Computed values

- ordered CdSi₀.₅Ge₀.₅P₀.₅As₁.₅ [P1, triclinic]: HSE06 mean electron mass 0.08 m_e
- MgCu2Se2 [R-3m]: MVS mean electron mass 0.14 m_e
- Bi₅SbS₄Te₅ [Cm, monoclinic]: HISS+SOC (remark: doubtful: the gap is so narrow that the bands may be inverted) mean electron mass 0.13 m_e
- Cu₂GeS₂Te [Imm2, orthorhombic]: HSE06 mean electron mass 0.26 m_e
- Y₃SbO₆ [R3̄, rhombohedral]: LAK mean electron mass 2.70 m_e
- ordered CuIn₀.₅Al₀.₅Te₂ [I4̄2m, tetragonal]: HSE06 mean electron mass 0.12 m_e
- Li3PS4 [I-42m]: TASK (remark: doubtful) mean electron mass 1.83 m_e
- Rb₂In₂As₂O [C2/m, monoclinic]: r2SCAN mean electron mass 0.17 m_e
- SeS3 [P1]: HSE06+D3(BJ) mean electron mass 0.36 m_e
- ZrPtSe₄ [C2/m, monoclinic]: HSEsol (remark: doubtful) mean electron mass 0.55 m_e
- LiBa₂AgP₂ [P6̄m2, hexagonal]: N12 mean electron mass 0.42 m_e
- ordered SnS₀.₂₅Se₁.₇₅ [Cm, monoclinic], 2D sheet, 1 layer thick: HSE06+D3(BJ) (remark: doubtful) mean electron mass 0.32 m_e
- Ca₈BiSbTe₄Br₂ [C222, orthorhombic]: BLYP+D3(BJ) mean electron mass 0.36 m_e
- CsRbPdH₂ [Cmcm, orthorhombic]: LDA mean electron mass 0.34 m_e
- Na₂TlAs [P2₁/m, monoclinic]: r2SCAN+D4 mean electron mass 0.14 m_e
- Ge₂ZrF₈ [C2/m, monoclinic], 2D sheet, number of layers: 3: vdW-DF2 (remark: doubtful) mean electron mass 1.72 m_e